## the reaction Ru(cymene)(chd)* → Ru(cyclo[C(CH(CH2)(CH3))CHCHC(CH3)CHCH])(chd)* + H* on Ru(10-15), chd: 1,3-cyclohexadiene, cymene: p-cymene
rev-vdW-DF2 results
breaking C-H bond distance at the TS: 1.56 angstrom
magnitude of the imaginary vibrational wavenumber at the saddle point, slab kept rigid: 891 cm-1
net Bader charge of the adsorbate at the transition state: -0.89 e
ΔZPE‡ (forward): -0.15 eV

## C2H6 on monoclinic HfO2(001) after fluorination to 7.6 bridging F per square nanometre, coverage 0.95 per nm², intact
r²SCAN+rVV10 results
remark: not checked against measurements; one of several forms of this termination; the surface is metastable, as it has a lower form
adsorption energy (negative if bound): -0.40 eV

## gas-phase reaction Bi(iPr)3 → BiH(iPr)2 + propene
transition-state theory on ωB97M(2)//ωB97M-V results
remark: not checked against measurements
base-10 logarithm of the high-pressure limiting rate constant (in s⁻¹) at 200 °C: -12.2
base-10 logarithm of the high-pressure limiting rate constant (in s⁻¹) at 300 °C: -7.7
base-10 logarithm of the high-pressure limiting rate constant (in s⁻¹) at 400 °C: -4.5

## diamond cubic Si (Fd-3m), Al on Si's site next to interstitial Fe, charge 0, spin 3/2, about Cs symmetry, nucleus: Si with 4 Si at 2.32 to 2.35 Å, 4.82 Å from the atom with the most spin
PBEsol on HSE06 geometries results
remark: the isotropic part lacks core polarization
²⁹Si isotropic hyperfine coupling constant: -6.01 MHz
²⁹Si dipolar hyperfine coupling T (A∥ = a_iso + 2T): -2.15 MHz

## Mo(110), with half a layer of O in threefold hollows (2×1), C atom (bonded to 2 H, C and Ga; one of 3 alike) of intact adsorbed GaEt3, coverage 0.89 per nm²
PBEsol ΔSCF on r²SCAN+rVV10 geometries results
remark: its lab check passed, but had no case like this; at best metastable, as a reacted form is lower
BE(C 1s) relative to the Fermi edge with single-line experimental calibration: 283.10 eV

## rhombohedral ZnInGaO4 (R3m, rhombohedral), substitutional niobium impurity at the zinc site
r²SCAN with HSE06 band edges + a polaron self-interaction correction results
remark: an unsure finite-size correction; such peaks were too low in GaN
peak photon energy emitted if hole capture by the +2 charge state is radiative: 1.56 eV

## bare rutile TiO2(110), ordered monolayer of the phosphonic acid C12H27O3P (R-PO(OH)2 → RPO3H* + H*, R = dodecyl, H* on a surface anion), 3.49 molecules per nm², 2 per cell
rev-vdW-DF2 results
remark: this kind of calculation missed its lab check; sensitive to the slab's thickness; such tilts were far too large; protons moved, so the layer isn't quite the equation's product
average chain tilt angle with respect to the surface normal: 52 degrees

## gaseous MoMeCl3, name: trichloro(methyl)molybdenum
CCSD(T)//ωB97X-D3(BJ) results
remark: not checked against measurements
vertical ionization potential: 8.56 eV
adiabatic ionization potential: 8.43 eV
vertical electron affinity: 1.58 eV
AEA: 2.38 eV
VDE of the anion: 3.02 eV

## a-Al2SiO5, one Ar atom, at one cell's lowest site, centred 2.45 Å from the nearest atom of the undisturbed glass, closest contact Ar to O 2.71 Å
PBE0-D3(BJ) on r²SCAN+rVV10 geometries results
remark: not checked against measurements; a learned potential made the glass
energy of solution from the gas phase (negative if energetically favourable): 0.82 eV

## two-atom system of uncharged Ar and Cd in free space, lowest electronic state found, spin-unrestricted
scalar-relativistic r²SCAN results
excess of α over β electrons at an interatomic distance of 1.4 Å: 0.00
excess of α over β electrons at an interatomic distance of 1.5 Å: 0.00
excess of α over β electrons at an interatomic distance of 1.6 Å: 0.00
excess of α over β electrons at an interatomic distance of 1.8 Å: 0.00
excess of α over β electrons at an interatomic distance of 2 Å: 0.00
excess of α over β electrons at an interatomic distance of 2.2 Å: 0.00

## otherwise bare Ge(001)-(2×1) strained −1.5% in plane, reaction H* + H* → H2(g) (recombinative desorption) at neighbouring atoms of two dimers in one row (Ge-H and Ge-H), 2.48 nm² cell
transition-state theory on rev-vdW-DF2//r²SCAN+rVV10 results
remark: r2SCAN+rVV10 missed its lab check on barriers
log k (base 10, s⁻¹), 300 °C: 3.4
log k (base 10, s⁻¹), 400 °C: 4.9
log k (base 10, s⁻¹), 500 °C: 6.0

## aqueous-phase scission of the tantalum–oxygen bond in TaO(OH)2-OTaO(OH)2 (a molecular model for Ta2O5) by HF, 3 further explicit waters, etchant at 1 mol/L, a path on which the metal first binds the new group
ωB97M-V/C-PCM//B3LYP-D4 results
remark: this method missed its lab check; the change with temperature is unreliable; the metal has fewer neighbors than in many solids, so may react far more easily than its film; the metal may hold too few waters; ωB97M-V's barriers on metals are below measured ones; forms with a further bridge, which can be much lower, were left out
log10 of the per-bond transition state theory rate in s⁻¹ at 80 °C in 1 M etchant: -5.5

## ThSi2-type YSi2 (I4_1/amd, tetragonal), r2SCAN structure
LAK + Boltzmann transport with a constant relaxation time results
remark: the same calculation in r2SCAN missed its lab check on Hall coefficients for a constant mean free path
ordinary Hall coefficient for B ∥ a and ωcτ ≪ 1 at 295 K (RH < 0 for electrons): 0.777 ×10⁻¹⁰ m³/C
low-field ordinary Hall coefficient RH at 295 K for B ∥ c: -3.27 ×10⁻¹⁰ m³/C
orientationally averaged weak-field ordinary Hall coefficient at 295 K: -0.571 ×10⁻¹⁰ m³/C

## InGaZnO4:Hf (R3m, 25% substitution on the Zn site, [Hf] = 3.1×10²¹ cm⁻³), crystal with Ga and Zn in separate layers, periodic array of neutral dopants, at the undoped r2SCAN lattice, no spin-orbit coupling
HSE06 on r²SCAN geometries results
remark: not checked against measurements; the valence band edge is ill-defined
ΔE on doping of the lowest split VBM level: -2.342 eV
lowest-sublevel spectral weight of the split valence band edge Ev: 8 %
doping-induced shift of the second-lowest sublevel of the split valence band edge: -1.083 eV
spectral weight of the second-lowest VBM-derived level: 29 %
shift on doping of the third-lowest level into which the valence band edge splits: -0.382 eV
spectral weight of the third-lowest level into which the valence band edge splits: 21 %

## SiHCl3 adsorbed on Ni/Si-terminated NiSi(111)
rev-vdW-DF2 results
ΔZPVE on adsorption: 0.01 eV
net atoms-in-molecules (AIM) charge of the adsorbate: -0.05 e
Δφ on adsorption at 1.16 nm² per adsorbate: -0.03 eV
upper end of the adsorbate's harmonic vibrational spectrum: 2210 cm-1

## S-covered Cu(110) at a coverage of 1.4 S atoms/nm², starting from the clean surface, reaction H2S(g) → S(surface) + H2(g), 0.72 nm² cell
r²SCAN+rVV10 results
remark: this method missed its lab check
ΔEr averaged over coverage from 0 to this value: -1.96 eV